InGaZnO4 (amorphous, low density, 4.75 g/cm³), In atom (bonded to 5 O; 3.56 Å from the defect) at interstitial H (charge -1; as H on metal; nearest metals Ga at 1.6 Å, Zn at 2.4 Å, Ga at 3.3 Å, Zn at 3.4 Å and Zn at 3.5 Å)
functional: r²SCAN
remark: such values missed their lab check, which had only other elements; a learned potential made the glass; usually not the lowest form at this charge
quadrupole coupling C_Q of ¹¹⁵In: 339 MHz
field-gradient asymmetry η: 0.28

a single Cu adatom on Cu(100) with Au in a quarter of its top layer
functional: transition-state theory on RPBE with r²SCAN+rVV10's prefactor
remark: not checked against measurements; the added element's arrangement is assumed; the prefactor is assumed, and may be tenfold off
rate per path of exchange with a surface atom (25 °C): 1100 s⁻¹
rate per path of exchange with a surface atom (100 °C): 89000 s⁻¹
rate per path of exchange with a surface atom (250 °C): 1.4e+07 s⁻¹
rate per path of exchange with a surface atom (400 °C): 2.2e+08 s⁻¹

orthorhombic titanium monosilicide in Pnma, germanium substituting for silicon
functional: RPBE + defect scattering theory
remark: not checked against measurements; only the initial slope, as a whole at.% may add far less
residual resistivity in the dilute limit (averaged over directions): 0.836 μΩ cm per at.%

reaction CH3CH2CHCH2(a) → CH3CH2CHCH(a) + H(a) on PtSi(011), Si termination, b < a < c axis convention
functional: r²SCAN+rVV10//rev-vdW-DF2
remark: not checked against measurements
reaction energy (each species adsorbed separately): 0.27 eV

bare tetragonal W2N(001), of the β-Mo2N type, reaction H2 → H* + H* (on the surface's metal atoms), 1.46 nm² cell
functional: r²SCAN+rVV10
remark: the slab has a lower form
H-H distance at the transition state (a bond that the reaction breaks): 1.19 Å
lower bound on the transition state's imaginary frequency: 729 cm-1
zero-point correction to the transition-state energy (relative to the separated reactants): 0.05 eV

gas-phase dissociation NCl3⁻ (much stretched) → NCl2⁻ (as loosely held pieces) + Cl
functional: ωB97M-V//ωB97X-D3(BJ)
remark: not checked against measurements
dissociation energy at 0 K: 1.72 eV

alpha-aluminum oxide in R-3c, tin substituting for aluminum, defects of charge -1 at 1 × 10²⁰ cm⁻³, no scattering by free electrons or holes
functional: r²SCAN + T-matrix and Boltzmann transport
remark: this method missed its lab check on dopants that give free carriers; the defect's scattering is probably a little low
mean phonon-defect scattering rate (2 THz): 2.5 ns⁻¹
mean phonon-defect scattering rate (3 THz): 44 ns⁻¹
mean phonon-defect scattering rate (4 THz): 390 ns⁻¹
mean phonon-defect scattering rate (6 THz): 120 ns⁻¹
mean phonon-defect scattering rate (8 THz): 160 ns⁻¹
mean phonon-defect scattering rate (12 THz): 230 ns⁻¹

AsGaIn≡As• defect near the interface of Al2O3 on As-ended In0.5Ga0.5As(001), 1.3 Å into the In0.5Ga0.5As from interface 1, the upper As-terminated (001) face of In0.5Ga0.5As against Al2O3, total charge +1, reaction: As-H + H on an anion → bare As + H2
functional: r²SCAN + harmonic transition-state theory
remark: one path at one site in one model; the reactants have a lower arrangement; a lower spin state wasn't relaxed; only H's modes are counted; no tunnelling; not checked against measurements
kinetic isotope effect on the forward rate, hydrogen over deuterium (at 125 °C): 6.1
kinetic isotope effect on the forward rate, hydrogen over deuterium (at 400 °C): 3.0

bare (0001) face of ruthenium, reaction Ru(PhEt)(Et-chd) → Ru(PhEt)* + Et-chd* (Ru(PhEt)(Et-chd) = (1-ethyl-1,4-cyclohexadiene)(ethylbenzene)ruthenium) at a full inhibitor layer of butylphosphonic acid (bound by BuPO3H2 → PC4H10O3* + ½ H2; 5.7 per nm²), 1.57 nm² surface unit cell, gas-phase pressure of 10 Pa
functional: transition-state theory on r²SCAN+rVV10
remark: not checked against measurements; a surface atom is drawn up, over an unknown barrier; crowded by its periodic images; from a constrained structure, not a true saddle; its electronic state is in doubt; the final products' energy is unknown; the reference layer relaxed to a lower form; with estimated vibrations
log10 of the net rate per site in s⁻¹, ignoring competing reactions (150 °C): -80.9
log10 of the net rate per site in s⁻¹, ignoring competing reactions (250 °C): -65.5
log10 of the net rate per site in s⁻¹, ignoring competing reactions (350 °C): -55.0

elementary step cyclo[C(CHCH3)CHCHCHCH]* → cyclo[C(CCH3)CHCHCHCH]* + H* on the Al/Ni-terminated NiAl(110) surface
functional: r²SCAN+rVV10//rev-vdW-DF2
remark: not checked against measurements
reaction energy (each species adsorbed separately): 0.45 eV

(-111)-oriented monoclinic HfO2 after surface hydroxylation (2.3 × 10¹⁴ terminal and 2.3 × 10¹⁴ bridging OH groups/cm²), C atom (bonded to 3 H and C; one of 3 alike) of intact adsorbed NEt3, adsorbed at a surface density of 0.76 × 10¹⁴ per cm²
functional: HSE06 ΔSCF on r²SCAN+rVV10 geometries
remark: not checked against measurements
core-level C 1s binding-energy shift (relative to C bonded to 3 H and C in gaseous NEt3): -0.06 eV

AlF* → Al* + F* on Mo(321)
functional: harmonic transition-state theory on rev-vdW-DF2
remark: this method missed its lab check on barriers
log10 of the forward rate constant in s⁻¹ (200 °C): 7.7
log10 of the forward rate constant in s⁻¹ (300 °C): 8.5
log10 of the forward rate constant in s⁻¹ (400 °C): 9.0
log10 of the backward rate constant in s⁻¹ (300 °C, per site at unit coverages): 7.4
log10 of the reaction probability per collision from the gas (300 °C): 0.0

gas-phase dissociation EtNH2 → C2H5 + NH2, parent molecule: ethylamine
functional: PBE0-D3(BJ)//ωB97X-D3(BJ)
remark: not checked against measurements
bond dissociation energy at 0 K: 3.48 eV

O-site F dopant in amorphous InGaZnO (In/Ga/Zn = 3/1/1), oxygen position formerly bound to one gallium (1.83 Å) and two indium atoms (2.07, 2.20 Å)
functional: HISS
remark: a learned potential made the glass; not checked against measurements; one site in one model
reaction energy of filling the O vacancy (negative if favourable) (from ½F2, charge 0 when empty and +1 when filled, Fermi level at the conduction band minimum): -3.64 eV
reaction energy of filling the O vacancy (negative if favourable) (from ½F2, charge +2 when empty and +1 when filled, Fermi level at the conduction band minimum): -4.59 eV

silicon, substitutional tellurium atom, charge +1, spin 1/2, about Td symmetry, nucleus: Te with 4 Si at 2.64 to 2.65 Å, part of the defect, 2.64 Å from the atom with the most spin
functional: DD-PBE0 on HSE06 geometries
remark: probably depends on the cell's size; sensitive to the k-mesh; the isotropic part lacks core polarization
isotropic ¹²⁵Te hyperfine coupling a: -3373 MHz
axial ¹²⁵Te hyperfine coupling b (A∥ = a + 2b): 0.00 MHz

cubic scandium trialuminide in Pm-3m, unsupported Ø 0.61 nm nanowire with [111] axial orientation, made, 12-atom Al9Sc3 repeat unit, axial transport at 300 K
functional: RPBE on rescaled r²SCAN geometries
remark: not checked against measurements; functionals differ widely on its moments
ballistic conductance (Fermi level shifted by -0.2 eV): 3.39 G₀
ballistic conductance (Fermi level shifted by -0.1 eV): 2.39 G₀
ballistic conductance (Fermi level shifted by +0.1 eV): 2.69 G₀
ballistic conductance (Fermi level shifted by +0.2 eV): 4.53 G₀

the gas-phase reaction AlH2(NEt2) → AlH2(NHEt) + C2H4
functional: ωB97M(2)//PBE0-D3(BJ)
remark: not checked against measurements
reaction enthalpy at 298 K: 73.1 kJ/mol

dissociative ionization of gaseous GeH(GeH3) by electron impact to give GeH + GeH3⁺ + 2 e⁻
functional: CCSD(T)//ωB97X-D3(BJ)
remark: not checked against measurements
thermochemical threshold energy at 0 K: 10.30 eV

W(110) surface, no adsorbates or surface termination groups, reaction WCl4* → WCl3* + Cl* (further dissociation; following WCl5 → WCl4* + Cl*; the grafted W is bonded to four W of the surface), A = 1.13 nm² per surface cell
functional: r²SCAN+rVV10
zero-point correction to the activation barrier: 0.00 eV

dehydrated amorphous SiO2 with strained, exposed Si sites and 1.4 free OH/nm², Cl atom (in Cl5Ta; bonded to Ta; Cl-Ta 2.26 Å) of reacted TaCl5 (inserted into a surface Si-O bond), adsorbed at a surface density of 0.69 × 10¹⁴ per cm²
functional: r²SCAN ΔSCF on r²SCAN+rVV10 geometries
remark: its lab check passed, but had no case like this; one small patch, and a learned potential made the glass; the surface is metastable, as it has a lower form; other products may be lower
core-level Cl 2p3/2 binding energy (from the vacuum level of the adsorbate-free surface, calibrated to one measured line): 205.29 eV

amorphous In-Ga-Zn oxide (In:Ga:Zn = 1:3:2), Zn atom (bonded to 5 O; 3.94 Å from the defect) at interstitial H (charge +1; as a hydroxyl; nearest metals Ga at 2.5 Å, Ga at 2.6 Å, In at 2.9 Å, In at 3.3 Å and Zn at 3.5 Å)
functional: HSE06 on r²SCAN geometries
remark: such values missed their lab check; a learned potential made the glass
quadrupole coupling C_Q of ⁶⁷Zn: 15.7 MHz

wurtzite AlN with Sc on 50% of the cation sites, (0001) film at +2% biaxial strain, one quasi-random Al24Sc24N48 cell, uniform polarization reversal through the layered hexagonal structure
functional: HSE06 on r²SCAN+rVV10 geometries
remark: not checked against measurements
switching barrier: 14.6 meV per formula unit

amorphous mixed oxide of indium, gallium and zinc in the atomic proportions 2:3:1, Zn atom (bonded to 4 O; 3.48 Å from the defect) at an O vacancy holding one H (charge +1; as H on metal; the missing O was bonded to 1 In and 2 Ga; nearest metals Ga at 2.0 Å, In at 2.0 Å, Ga at 2.4 Å, Ga at 3.5 Å and Zn at 3.5 Å)
functional: LAK on r²SCAN geometries
remark: such values missed their lab check; a learned potential made the glass
quadrupole coupling C_Q of ⁶⁷Zn: 27.8 MHz

amorphous oxide of In and Zn in the atomic ratio 1:3, O atom (neighbours Zn at 1.93 Å (which has 4 O), Zn at 1.98 Å (4 O), Zn at 2.05 Å (5 O), In at 2.09 Å (6 O)), non-defective cell, melt-quench realization 1
functional: LAK ΔSCF on r²SCAN geometries
remark: not checked against measurements; a learned potential made the glass
core-level O 1s binding-energy shift (relative to its element's mean in the defect-free film): 0.06 eV